DFT results

| Compound | Case | Theory | Remark | ¹⁷O quadrupolar coupling constant C_Q [MHz] |
|---|---|---|---|---|
| amorphous InGaZnO4 (cooled at 3 K/ps) | O atom (bonded to 1 In, 1 Ga and 2 Zn at 1.82 to 2.24 Å), defect-free, quenched sample 3 | HSE06 on r2SCAN geometries | such values missed their lab check; a learned potential made the glass | 2.49 |